Calculated properties

Crystal & Symmetry & Case & Functional & Remark & Result \\
\hline
orthorhombic HgLa$_{2}$PbSi$_{2}$ & Imm2, orthorhombic & - & PBEsol & - & N(E) within ~0.2 eV of E$_{F}$ 0.380 states/eV per atom \\
(11$\bar{2}$0) NbAlMo surface & #156 & 6.8-Å-thick slab & r2SCAN+SOC & - & N(E) within ~0.2 eV of E$_{F}$ 0.749 states/eV per atom \\
(111) body-centered cubic Nb surface & - & 8.6-Å-thick slab & PBE & - & N(E) within ~0.2 eV of E$_{F}$ 1.284 states/eV per atom \\
TaN & - & slab cut parallel to the (11$\bar{2}$0) plane, slab thickness of about 10 Å & PBEsol & - & N(E) within ~0.2 eV of E$_{F}$ 0.433 states/eV per atom \\
Nb$_{2}$WMo$_{2}$ & #12 & - & revPBE & - & N(E) within ~0.2 eV of E$_{F}$ 0.527 states/eV per atom \\
WVO$_{4}$ & #65 & - & PBE & not the ground state & N(E) within ~0.2 eV of E$_{F}$ 0.414 states/eV per atom; spin polarisation near the Fermi level 43.23 %; largest atomic spin magnetic moment 1.772 μB \\
1T-TiSe$_{2}$ & - & - & optB88-vdW & - & N(E) within ~0.2 eV of E$_{F}$ 0.269 states/eV per atom; avg. Fermi velocity v$_{F}$ 3.477 10⁵ m/s \\
face-centered cubic Ru & - & - & optB88-vdW & - & N(E) within ~0.2 eV of E$_{F}$ 1.125 states/eV per atom; avg. Fermi velocity v$_{F}$ 6.696 10⁵ m/s \\
(001) CoPtNi surface & #10 & 19.2-Å-thick slab & PBE & - & N(E) within ~0.2 eV of E$_{F}$ 1.230 states/eV per atom; spin polarisation near the Fermi level -64.96 %; largest atomic spin magnetic moment 1.918 μB \\
(110) Ti$_{2}$RuCu surface & #123 & 4.3-Å-thick slab & rev-vdW-DF2 & - & N(E) within ~0.2 eV of E$_{F}$ 1.083 states/eV per atom \\
(001) ZrNb surface & #11 & 22.6-Å-thick slab & PBEsol & - & N(E) within ~0.2 eV of E$_{F}$ 1.385 states/eV per atom \\
(110) MnCoAl$_{2}$ surface & #123 & 4.0-Å-thick slab & PBEsol & - & N(E) within ~0.2 eV of E$_{F}$ 0.932 states/eV per atom; spin polarisation near the Fermi level -15.66 %; largest atomic spin magnetic moment 2.838 μB \\
orthorhombic PtSi & Pnma & (001) surface, 6.0 Å film & WC & - & N(E) within ~0.2 eV of E$_{F}$ 0.531 states/eV per atom \\
(010) TaNbAsP surface & #44 & 8.5-Å-thick slab & PBE & - & N(E) within ~0.2 eV of E$_{F}$ 0.702 states/eV per atom \\
PtCuAl4 & R-3m & - & PBE & - & N(E) within ~0.2 eV of E$_{F}$ 0.343 states/eV per atom \\
(11$\bar{2}$0) Au$_{3}$AgIn surface & #156 & 4.6-Å-thick slab & PBEsol & - & N(E) within ~0.2 eV of E$_{F}$ 0.293 states/eV per atom \\
(100) PbSiGe$_{2}$ surface & #31 & 10.5-Å-thick slab & PBE & doubtful & N(E) within ~0.2 eV of E$_{F}$ 0.151 states/eV per atom \\
FeSe & P4/nmm & sheet, 1 layer & LDA & doubtful & N(E) within ~0.2 eV of E$_{F}$ 0.704 states/eV per atom \\
GeO$_{2}$ & - & slab cut parallel to the (100) plane, ≈11 Å thick, O → Se substitution at the outermost O sites & PBE & doubtful & N(E) within ~0.2 eV of E$_{F}$ 0.097 states/eV per atom \\
CuGaSTe & #6 & two-dimensional (2D) nanosheet, thickness of 2 layers & r2SCAN+D3(BJ) & - & N(E) within ~0.2 eV of E$_{F}$ 0.446 states/eV per atom \\
C16 Zr2Ni & I4/mcm & (101) surface, 4.1 Å film & r2SCAN & - & N(E) within ~0.2 eV of E$_{F}$ 1.114 states/eV per atom \\
MnCoB4 & Pmm2 & - & PBEsol & - & N(E) within ~0.2 eV of E$_{F}$ 0.265 states/eV per atom; polycrystalline shear modulus in the Voigt-Reuss-Hill approximation 165.1 GPa; E$_{VRH}$ 415.4 GPa; polycrystalline Poisson's ratio ν (Hill average) 0.258; speed of sound (longitudinal, polycrystalline) 9.409 km s⁻¹; shear sound speed (polycrystalline) 5.371 km s⁻¹ \\
(100) Ni$_{2}$GeSi surface & #31 & 5.1-Å-thick slab & optB88-vdW & - & N(E) within ~0.2 eV of E$_{F}$ 0.520 states/eV per atom \\
In2GaAsSb2 & Imm2 & (010) surface, 8.6 Å film & r2SCAN & doubtful & N(E) within ~0.2 eV of E$_{F}$ 0.528 states/eV per atom \\